DFT results

Formula	Method	Remark	Result
(101̄5) twin in MoP (WC prototype)	RPBE	not checked against measurements; a lower structure may exist	γ_GB 1.534 J/m²
Σ33 [11̄0](118) symmetric tilt CSL boundary in BCC Mo	RPBE	the same calculation in r2SCAN missed its lab check	γ_GB 1.783 J/m²
Σ = 19 (532)[1̄11] symmetrical tilt GB in fcc Rh	RPBE	the same calculation in r2SCAN missed its lab check	γ_GB 1.255 J/m²
Σ55 (9-52)[11-2] symmetric tilt grain boundary in bcc W	DFT-r2SCAN	this method missed its lab check	γ_GB 2.901 J/m²; excess volume per unit interface area 0.34 Å